Computed values

bare Cu(100) surface, ordered monolayer of the phosphonic acid C2H7O3P (R-PO(OH)2 → RPO3H* + ½ H2, R = ethyl)
functional: optB88-vdW on rev-vdW-DF2 geometries
remark: not checked against measurements; a small difference, which magnifies errors
incremental reaction energy per added molecule (3.94 → 4.51 nm⁻², negative if exothermic): -2.1 eV